DFT results

MoAu6Zn (P4/mmm, #123)
functional: DFT-PBEsol
total magnetic moment per atom: 0.3 μB per atom

Sr6Ca2N4Se (R3m), -0.8% biaxial strain in the (0001) plane
functional: SCAN+rVV10
theoretical minimum vertical band gap: 0.488 eV

Sr3CaO4 (P-43m, #215)
functional: DFT-PBEsol
average volume per atom: 20 Å^3/atom

Ca4AsSbO (I4mm, #107), +1.6% equibiaxial strain in (100), other strain components zero
functional: evGW@r²SCAN
remark: doubtful: differences from other cells or methods may come from unequal k-meshes, smearings or other settings
theoretical minimum vertical band gap: 2.939 eV

La6TlIn3 (Pmm2, #25)
functional: DFT-PBEsol
theoretical band gap E_g: 0.0 eV

FeCoNi3 (Cm, #8)
functional: SevenNet-l3i5 (machine-learned potential)
average volume per atom: 11 Å^3/atom

PtPdSe4 (P-1, #2)
functional: HSE06+D3(BJ)
density of states N(E) averaged over approximately E_F ± 0.4 eV: 0.230 states/eV per atom

β-TeO3, under uniaxial strain of +1.6% in the [0001] direction
functional: DFT-PBEsol
strain energy per atom: 1.646 meV atom⁻¹
uniaxial normal stress (compression negative): 2.878 GPa

SnGe3RuP4 (P1, #1)
functional: hybrid DFT (HSE06)
theoretical band gap E_g: 1.7 eV

MgPbSn2Te4 (P2/m, #10), under biaxial strain of +4.5% in the (001) plane
functional: DFT (r2SCAN)
strain energy per atom: 25.09 meV atom⁻¹
⟨σ_∥⟩ (tension positive): 2.697 GPa

MnNi2Al (Fm-3m, #225)
functional: hybrid DFT (HSE06)
remark: without LO-TO splitting
highest Γ-point phonon frequency: 303 1/cm

B19 TiPd (Pmma), -1.2% biaxial strain in the (100) plane
functional: DFT-PBEsol
theoretical band gap E_g: 0.0 eV

Sn3Si6C (Imm2, #44), +3% equibiaxial strain in (001), other strain components zero
functional: rev-vdW-DF2
density of states N(E) averaged over approximately E_F ± 0.2 eV: 0.153 states/eV per atom
strain energy per atom: 19.77 meV atom⁻¹
⟨σ_∥⟩ (tension positive): 4.383 GPa

PbGaAlTe4 (P4/nbm, #125)
functional: MACE-MPA-0 (machine-learned potential)
remark: without LO-TO splitting
highest Γ-point phonon frequency: 294 1/cm

VTaC (P21/m)
functional: SevenNet-0 (machine-learned potential)
lowest optical-branch frequency at the BZ center (negative for an imaginary mode): 113.5 1/cm

CsRbTeF4Br2 (I-4m2, #119)
functional: DFT-PBEsol
remark: doubtful
conduction-band effective mass: 0.63 mₑ

TiRuRhMg (F-43m), on the lattice of TiRuRhIn
functional: r²SCAN-L
density of states N(E) averaged over approximately E_F ± 0.2 eV: 0.661 states/eV per atom
average v_F: 4.621 10⁵ m/s

In4S4TeSe (Imm2, #44)
functional: DFT (LDA)
ΔE_f: -0.5 eV atom⁻¹

Sr2BiF2 (I4/mmm, #139)
functional: SevenNet-0 (machine-learned potential)
remark: without LO-TO splitting
highest Γ-point phonon frequency: 257 1/cm

ZnTlAlS3Te (P1)
functional: PET-OMat-S (machine-learned potential)
average volume per atom: 26 Å^3/atom

rutile WO2, under biaxial strain of +0.5% in the (100) plane
functional: TM
density of states N(E) averaged over approximately E_F ± 0.2 eV: 0.259 states/eV per atom
strain energy per atom: 0.530 meV atom⁻¹
⟨σ_∥⟩ (tension positive): 1.736 GPa

Co2Ga2Ge (P-3m1, #164)
functional: AM05
ΔE_f: -0.3 eV atom⁻¹

Sc3ZnN (P63/m, #176)
functional: MACE-MPA-0 (machine-learned potential)
average volume per atom: 18 Å^3/atom

Al5As2Sb3 (R3m, #160)
functional: PET-OMat-S (machine-learned potential)
lowest optical-branch frequency at the BZ center (negative for an imaginary mode): 39.14 1/cm

Mo2AsP (Imm2, #44), keeping the Ta2AsP lattice
functional: BLYP
theoretical band gap E_g: 0.0 eV

Mo4RhPt3 (Amm2, #38)
functional: PET-OMat-S (machine-learned potential)
compression modulus: 260 GPa

Ta2NbWC2 (P3m1, #156)
functional: MACE-MPA-0 (machine-learned potential)
average volume per atom: 14 Å^3/atom

Rb4Au4Se3S (Imm2, #44)
functional: DFT (r2SCAN)
hole effective mass (harmonic mean over directions): 0.860 mₑ
maximum phonon frequency at Γ (simulation cell): 321.0 1/cm
ΔE_mix vs. Cmcm RbAuS and Cmcm RbAuSe: 1.248 meV atom⁻¹

NbTi3Si2Ge2 (Pmmm, #47)
functional: DFT (r2SCAN)
ΔE_f: -0.4 eV atom⁻¹

MgSc2HfO6 (R-3, #148)
functional: DFT-PBEsol
remark: doubtful
conduction-band effective mass: 2.96 mₑ

GaAl3N4 (P3m1, #156), under uniaxial strain of -0.75% in the [0001] direction
functional: DFT-PBEsol
strain energy per atom: 0.672 meV atom⁻¹
uniaxial normal stress (compression negative): -2.434 GPa

Nb5Mo3 (Pmm2, #25)
functional: PET-OMat-S (machine-learned potential)
lowest optical-branch frequency at the BZ center (negative for an imaginary mode): 118.3 1/cm